Simulation summary

formula  space group  system  expt.  method  remark  result
rhombohedral AgInOS  R3m, no. 160  -  -  BLYP  -  single-crystal elastic constant C11 109.2 GPa; single-crystal elastic constant C12 62.29 GPa; single-crystal elastic constant C13 41.34 GPa; single-crystal elastic constant C33 84.75 GPa; single-crystal elastic constant C44 -62.36 GPa
VMnAs  P4/nmm  +2.25% biaxial strain in the (100) plane  -  PBEsol  doubtful: the cells may differ in a second way, such as a distortion that only some of them made, so their differences needn't come from the stated change  density of states within about 0.2 eV of the Fermi energy 1.099 states/eV per atom; spin polarisation near the Fermi level 2.42 %; largest on-site spin moment 2.330 μ_B; energy relative to the unstrained structure 2.502 meV/atom; average in-plane normal stress (+ tensile, − compressive) 1.824 GPa
trigonal GeBiSb₃Se₇  P3m1, no. 156  -  -  rVV10  without LO-TO splitting  highest phonon wavenumber at q = 0 (without LO–TO splitting) 191 cm⁻¹
rhombohedral PbSiF₆  R-3, no. 148  +1% biaxial (10-10) strain at constant perpendicular cell length  -  PBEsol  -  energy relative to the unstrained structure 0.666 meV/atom; average in-plane normal stress (+ tensile, − compressive) 0.658 GPa
zinc-blende ZnS  F-43m, no. 216  -1% (001) biaxial strain  -  CHGNet 0.3.0 (machine-learned potential)  -  wavenumber of the lowest-lying optical phonon at the Brillouin zone centre (negative if imaginary) 234.1 cm⁻¹
rhombohedral InGaSSe  R3m, no. 160  uniaxial strain ∥ [11-20]: -1.5%  -  MACE-MPA-0+D3(BJ) (machine-learned potential)  -  energy relative to the unstrained structure 1.362 meV/atom; uniaxial normal stress (compression negative) -1.117 GPa
cubic CuIr₂P₂I₂  F-43m, no. 216  -  -  LDA  doubtful: it includes the strain energy of another functional's geometry  E_f -0.10 eV/atom
rhombohedral GeSnBr₂I₂  R3m, no. 160  uniaxial strain ∥ [1-100]: +2.4%  -  rev-vdW-DF2  -  ⟨ε⊥⟩ -0.698 %
3C-SiC  -  -  -  MEAM (force field)  -  total energy with respect to the P63mc structure -5.94 meV/atom
C54 TiGe₂  Fddd, no. 70  +4.5% [001]/[010] shear strain  unstrained TiGe2 (Fddd): band gap 0 eV (metallic, no gap)  PBEsol  -  calculated E_gap 0.00 eV
trigonal GaIn₂N₂As  P3m1, no. 156  -  -  MACE-MPA-0 (machine-learned potential)  -  volume per atom 18.3 Å³ per atom
ScIn2GaO6  R3  -1.2% biaxial strain in the (0001) plane  -  PBE  -  energy relative to the unstrained structure 3.632 meV/atom; average in-plane normal stress (+ tensile, − compressive) -4.061 GPa